Simulation summary

We ran transition-state theory on HSE06-D3(BJ)//r²SCAN+rVV10 (no better than guessing on published processes) on the initial uptake of MoCl5 after the inhibitor trimethoxy(propyl)silane (100 Pa; a layer with a one-molecule gap in each cell wherever it stays) on (2×1)-reconstructed Si(100) with each dimer atom capped by a single H compared with amorphous SiO2 bearing 4.1 OH/nm² (precursor at 10 Pa) (remark: r2SCAN+rVV10 missed its lab check on sticking probabilities; first steps on ideal surfaces, not a film's selectivity; one patch of a glass that a learned potential made; the slab has a lower form; this approach missed its lab check on selectivity; uptake on SiO2 may be too low) and found that its common logarithm of the H-terminated Si to SiO2 uptake-rate ratio at T = 250 °C is -1.2, its common logarithm of the H-terminated Si to SiO2 uptake-rate ratio at T = 400 °C is -1.0 and its common logarithm of the H-terminated Si to SiO2 uptake-rate ratio at T = 550 °C is -0.7.